m-hafnium oxide, substitutional bromine impurity at the oxygen site, S = 1/2 center of charge +2 and roughly C1 symmetry, on the O site coordinated by 3 Hf at 2.08 Å on average
functional: DD-PBE0 on HSE06 geometries
remark: this charge is never the stable one
total net spin on bromine atoms: 0.29 electrons
total net spin on hafnium atoms: -0.01 electrons
total net spin on oxygen atoms: 0.71 electrons